* In2S3 monolayer (α-In2Se3 prototype), at +2% biaxial strain, in a form with sixfold metals and the middle anion moved along a lattice vector, on the polar form's lattice: DFT (PBEsol) (remark: not checked against measurements) energy difference ΔE with respect to the polar phase 28.64 meV per 5-atom cell